Simulation summary

r2SCAN+rVV10 gives Cu3GaTe4 [No. 160] an absorption of a small sphere in water (400 to 700 nm) of 15 μm²/μm³ and an absorption of a small sphere in water (700 to 1350 nm) of 19 μm²/μm³.
r2SCAN meta-GGA predicts that LaAg3Ga [Cm] has an absorption of a small sphere in water (400 to 700 nm) of 23 μm²/μm³ and an absorption of a small sphere in water (700 to 1350 nm) of 4.5 μm²/μm³.
r2SCAN meta-GGA predicts that V5B2P [I4/mcm] has an absorption of a small sphere in water (400 to 700 nm) of 13 μm²/μm³ and an absorption of a small sphere in water (700 to 1350 nm) of 4.5 μm²/μm³.
r2SCAN meta-GGA gives Heusler Rh2MnGe an absorption of a small sphere in water (400 to 700 nm) of 14 μm²/μm³ and an absorption of a small sphere in water (700 to 1350 nm) of 7.0 μm²/μm³.
r2SCAN meta-GGA predicts that TiPtGa [P63/mmc] has an absorption of a small sphere in water (400 to 700 nm) of 16 μm²/μm³ and an absorption of a small sphere in water (700 to 1350 nm) of 4.6 μm²/μm³.
r2SCAN meta-GGA gives TaPd5Pt2 [No. 55] an absorption of a small sphere in water (400 to 700 nm) of 11 μm²/μm³ and an absorption of a small sphere in water (700 to 1350 nm) of 2.9 μm²/μm³.
r2SCAN meta-GGA gives MgTiRuRh [No. 216] an absorption of a small sphere in water (400 to 700 nm) of 10 μm²/μm³ and an absorption of a small sphere in water (700 to 1350 nm) of 6.2 μm²/μm³.
r2SCAN meta-GGA gives NbAlB [Cmcm] an absorption of a small sphere in water (400 to 700 nm) of 7.3 μm²/μm³ and an absorption of a small sphere in water (700 to 1350 nm) of 7.2 μm²/μm³.
r2SCAN meta-GGA gives YAuIn [No. 194] an absorption of a small sphere in water (400 to 700 nm) of 19 μm²/μm³ and an absorption of a small sphere in water (700 to 1350 nm) of 5.6 μm²/μm³.
r2SCAN meta-GGA gives MgCu2Ga [No. 194] an absorption of a small sphere in water (400 to 700 nm) of 18 μm²/μm³ and an absorption of a small sphere in water (700 to 1350 nm) of 4.9 μm²/μm³.
r2SCAN meta-GGA predicts that Sc2Ir3PtSi4 [No. 115] has an absorption of a small sphere in water (400 to 700 nm) of 17 μm²/μm³ and an absorption of a small sphere in water (700 to 1350 nm) of 5.5 μm²/μm³.
r2SCAN meta-GGA gives YMg2AgAu4 [No. 166] an absorption of a small sphere in water (400 to 700 nm) of 21 μm²/μm³ and an absorption of a small sphere in water (700 to 1350 nm) of 3.8 μm²/μm³.
r2SCAN meta-GGA gives NiCu4Sn [No. 59] an absorption of a small sphere in water (400 to 700 nm) of 21 μm²/μm³ and an absorption of a small sphere in water (700 to 1350 nm) of 4.7 μm²/μm³.
r2SCAN meta-GGA gives ErReB4 [No. 55] an absorption of a small sphere in water (400 to 700 nm) of 12 μm²/μm³ and an absorption of a small sphere in water (700 to 1350 nm) of 5.0 μm²/μm³.
r2SCAN meta-GGA gives Ca2Rh4ZnSb3 [P-4m2] an absorption of a small sphere in water (400 to 700 nm) of 25 μm²/μm³ and an absorption of a small sphere in water (700 to 1350 nm) of 5.7 μm²/μm³.
r2SCAN meta-GGA predicts that TiNbC2 [No. 123] has an absorption of a small sphere in water (400 to 700 nm) of 9.7 μm²/μm³ and an absorption of a small sphere in water (700 to 1350 nm) of 11 μm²/μm³.